When an intermetallic CoTi(110) slab (Pm-3m) (slab thickness = 6.2 Å) is calculated with DFT-LDA (remark: doubtful), the calculated electronic band gap is 0.00 eV. Measurements on bulk CoTi (Pm-3m) find a band gap of 0 eV (a metal, no gap).